## Sr₃TiFe₂O₉ (P4/mmm), uniaxial [110] strain of +0.8%
r2SCAN meta-GGA results
unit-cell parameter a: 3.878 angstrom
lattice constant c: 11.55 angstrom
crystal density: 5.414 g/cm^3
mean NN distance: 2.083 angstrom
d_min(Ti–first shell): 1.939 angstrom
d_max from Ti to its first coordination shell: 1.962 angstrom